DFT results

r2SCAN predicts that HfAu3 (Pmmn) has a net moment of 0.00 μB per atom.

r2SCAN gives orthorhombic ErCd$_2$Ga (Cmcm) (remark: 4f moments left out) a net moment of 0.00 μB per atom.

r2SCAN gives orthorhombic Cu$_3$AsS$_4$ (Pmn2$_1$) a net moment of 0.00 μB per atom.

r2SCAN gives rock-salt lead(II) telluride a net moment of 0.00 μB per atom.

r2SCAN gives trigonal ordered Mg$_{0.8}$Hg$_{0.2}$O (P3m1) a net moment of 0.00 μB per atom.

r2SCAN gives monoclinic Ba$_2$B$_6$O$_9$(OH)$_4$ (P2$_1$) a net moment of 0.00 μB per atom.

r2SCAN predicts that tetragonal RaNH (I4mm) has a net moment of 0.00 μB per atom.

r²SCAN+rVV10 gives TaNbN2Cl2 (Pmmn) a net moment of 0.00 μB per atom.

r²SCAN+rVV10 predicts that tetragonal Li$_4$SrN$_2$ (I4$_1$/amd) has a net moment of 0.00 μB per atom.

HSE06+D3 predicts that monoclinic ordered Ga$_{0.5}$Al$_{0.5}$Te$_2$ (Cm) has a net moment of 0.00 μB per atom.

r2SCAN gives K3AuGe4 (Pmmn) a net moment of 0.00 μB per atom.

PBE gives monoclinic Na$_2$ZnI$_4$ (P2$_1$) a net moment of 0.00 μB per atom.

r2SCAN gives C15 LaOs$_2$ a net moment of 0.00 μB per atom.

r2SCAN predicts that TcP (P63/mmc) has a net moment of 0.00 μB per atom.

r²SCAN+rVV10 predicts that tetragonal CsCuMoSe$_4$ (I$\bar{4}$) has a net moment of 0.00 μB per atom.

r2SCAN gives hexagonal Zr$_5$Bi$_3$Se (P6$_3$/mcm) a net moment of 0.00 μB per atom.

r2SCAN predicts that orthorhombic DySbOS$_2$ (Pmn2$_1$) (remark: 4f moments left out) has a net moment of 0.00 μB per atom.

r2SCAN gives rhombohedral Ba$_2$NF (R$\bar{3}$m) a net moment of 0.00 μB per atom.

r2SCAN predicts that SrMoO4 (I41/amd) has a net moment of 0.00 μB per atom.

r²SCAN+rVV10 predicts that orthorhombic CsBi$_2$ClF$_6$ (Pnnm) has a net moment of 0.00 μB per atom.

r2SCAN gives Rh3Ge (Pm-3m) a net moment of 0.00 μB per atom.

r2SCAN gives hexagonal BABF (P6$_3$/m) a net moment of 0.00 μB per atom.

r2SCAN gives Rb4Ta3SbO12 (Pm) a net moment of 0.00 μB per atom.

r2SCAN predicts that tetragonal barium calcium tungstate (I4/m) has a net moment of 0.00 μB per atom.

PBEsol gives tetragonal Pd$_5$Hg$_4$Sb (P4/mmm) a net moment of 0.00 μB per atom.

r²SCAN+rVV10 gives monoclinic ZnGeI$_2$F$_2$ (C2) a net moment of 0.00 μB per atom.

HSE06+D3 gives 4H-cadmium(II) iodide (P6$_3$mc) a net moment of 0.00 μB per atom.

r2SCAN gives tetragonal SrMgPF (P4/nmm) a net moment of 0.00 μB per atom.

r2SCAN gives TaNbH6As4O18 (P1) a net moment of 0.00 μB per atom.

r2SCAN predicts that CaZrH4 (P4/mmm) has a net moment of 0.00 μB per atom.

r2SCAN gives TbH3 (Fm-3m) (remark: 4f moments left out) a net moment of 0.00 μB per atom.

r2SCAN gives LiHf2N3 (Immm) a net moment of 0.00 μB per atom.